Y2ZrCu3 (#164); GGA-PBEsol; density of states within about 0.2 eV of the Fermi energy: 1.114 states/eV per atom; VRH shear modulus G: 32.09 GPa; Hill-averaged Young's modulus: 86.10 GPa; elastic tensor component C11: 141.9 GPa; elastic tensor component C12: 68.14 GPa; elastic tensor component C13: 66.16 GPa
BaGaSi (P-6m2), on the lattice of BaCuSi; optB88-vdW; density of states within about 0.2 eV of the Fermi energy: 0.482 states/eV per atom; average Fermi velocity: 4.580 10⁵ m/s